Simulation summary

4H-SiC (P63mc) with Al on 2.78% of the Si sites (1.3×10²¹ cm⁻³), periodic array of neutral dopants, site beside 4 C (hexagonal), at the undoped r2SCAN lattice, site symmetry 3m, no spin-orbit coupling; LAK on r²SCAN geometries (remark: the same calculation in HSE06 missed its lab check; another form is close in energy, and other methods may prefer it); calculated change in the band gap (undoped host with as many holes in jellium): 0.035 eV; optical effective mass (undoped host with as many holes in jellium): 1.06 m_e; unscreened plasma energy (undoped host with as many holes in jellium): 1.32 eV
InAs (F-43m) with Zn on 3.7% of the In sites (6.6×10²⁰ cm⁻³), periodic array of neutral dopants, at the undoped r2SCAN+rVV10 lattice, no spin-orbit coupling; LAK on r²SCAN geometries (remark: the same calculation in HSE06 missed its lab check); calculated change in the band gap (undoped host with as many holes in jellium): 0.006 eV; rise of the absorption edge (undoped host with as many holes in jellium): 0.387 eV; optical effective mass (undoped host with as many holes in jellium): 0.497 m_e; unscreened plasma energy (undoped host with as many holes in jellium): 1.35 eV